Computed values

With r2SCAN+U, we obtain for SnFeSr$_{2}$O$_{6}$ (P4/mmm) a magnetic polarization J of 0.37 T and a spin polarization at E$_{F}$ of 100 %.
With r2SCAN+rVV10 shifted to the HSE06 gap, we obtain for Al$_{2}$MnTe$_{4}$ (Fd-3m) a n(0) of 3.03, an optical permittivity ε$_{opt}$ of 9.16, a 589 nm refractive index of 3.48, a threshold energy for direct absorption of 1 per micrometer of 1.74 eV, a theoretical E$_{onset}$ − E$_{g}$ of 0.86 eV and a threshold energy for direct absorption of 10 per micrometer of 2.62 eV.
Calculations on TbCaCsBr$_{6}$ (P-31c) with r2SCAN+rVV10 (remark: 4f levels left out) yield a theoretical lowest direct bandgap of 5.19 eV.
Calculations on Ce$_{2}$SeCl$_{2}$ (R-3m) with r2SCAN+rVV10 yield a plasma frequency of 1.91 eV, a r.m.s. Fermi speed of 2.47 ×10⁵ m/s, a λ × ρ$_{0}$ of 35.7 ×10⁻¹⁶ Ω m², a min. plasma freq. of 0.16 eV, a max. plasma freq. of 2.33 eV and a ρ × λ (best axis) of 23.9 ×10⁻¹⁶ Ω m².
With r2SCAN+rVV10, we obtain for C10H10N2S6 (P-1) an electron effective mass m$_{e}$* (3° off the b-axis) of 0.76 m0, a m$_{e}$* at 15° from the ab-plane normal of 4.6 m0 and an electron effective mass at 14° from the a axis of 26 m0.
Calculations on ZnPtY (Cmcm) with r2SCAN yield a bulk modulus B of 114 GPa.
With r2SCAN, we obtain for kappa-Ga2O3 (Pna21) a m$_{e}$* of 0.26 m0. As measured, Ga2O3 (β, C2/m) has an electron mass of 0.28 m_e (single crystal, approximate).
With r2SCAN, we obtain for Sr$_{2}$PtO$_{8}$H$_{8}$ (P2$_{1}$/c) a nearest-neighbour O–H distance of 0.97 Å, a nearest-neighbour Pt–O distance of 2.02 Å and a nearest-neighbour Sr–O distance of 2.49 Å.
With r2SCAN+rVV10, we obtain for Ca2BiAs (P4/mmm) an interband imaginary permittivity ε″ at 0.5 eV of 4.2, an interband imaginary permittivity ε″ at 0.75 eV of 1.7, an interband imaginary permittivity ε″ at 1 eV of 2.0, an interband imaginary permittivity ε″ at 1.25 eV of 3.1, an interband imaginary permittivity ε″ at 1.5 eV of 1.4 and an interband imaginary permittivity ε″ at 2 eV of 1.5.
Calculations on BeLuRbSe$_{3}$ (Cmcm) with r2SCAN+rVV10 shifted to the HSE06 gap yield a n(0) of 2.26, an optical permittivity ε$_{opt}$ of 5.09, a 589 nm refractive index of 2.36, a Δn(λ → ∞) of 0.115, a refractive-index anisotropy at 589 nm of 0.155 and an Abbe's number of 15.
With r2SCAN, we obtain for Ni$_{2}$BaS$_{4}$ (P2$_{1}$/m) a Pugh ratio (K/G) of 2.09, a v$_{l}$ of 4.53 km/s, a transverse speed of sound of 2.45 km/s, an average sound velocity of 2.73 km/s, a Debye temperature of 298 K and a theoretical minimum κ$_{L}$ of 0.70 W/m·K.
With r2SCAN, we obtain for NiCuAs2 (P-3m1) an As 4p electron count per atom (filled states) of 3.6 and an E$_{F}$-referenced center of mass of the occupied As 4p partial DOS of -4.04 eV.
With r2SCAN+U, we obtain for trirutile-type V$_{2}$LiF$_{6}$ a worst-axis ρ$_{0λ}$ of 199 ×10⁻¹⁶ Ω m² and a transport spin polarization P$_{t}$ of 100 %.
Calculations on Ag$_{2}$Rb$_{3}$F$_{9}$ (P-3m1) with r2SCAN yield an average Bader volume per Rb atom of 24.9 Å3, an average Bader volume per Ag atom of 12.2 Å3 and an average Bader volume per F atom of 15.5 Å3.
Calculations on InIr$_{2}$Si (P2/m) with r2SCAN yield a theoretical bandgap energy of 0.0 eV.
With HSE06, we obtain for Ra$_{3}$Si$_{6}$O$_{9}$N$_{4}$ (P3) a theoretical bandgap energy of 5.7 eV.